We ran HSE06 ΔSCF on r²SCAN+rVV10 geometries on a surface Hf atom (bonded to 6 O, and to Cl of the adsorbate; 1.5 Å below the adsorbate-free surface's top heavy atom; one of 2 alike) beside reacted SiMeCl3 (split into CH3Cl2Si (on Hf and O) and Cl (on Hf)) on hydroxylated monoclinic HfO2 (-111) facet with 2.3 terminal OH and 2.3 μ-OH groups per nm² (coverage 0.76 per nm²) (remark: its lab check passed, but had no case like this; other products may be lower; less sure for a transition metal in a compound) and found that its Hf 4f7/2 chemical shift referenced to the substrate's own Hf 4f7/2 line is 0.09 eV.